According to r²SCAN+rVV10, CuGaTeS in Cc has an incompressibility of 71 GPa. According to vdW-DF-cx, Ge2Te3 in P-31m has a magnetic moment per atom of 0.00 μB per atom.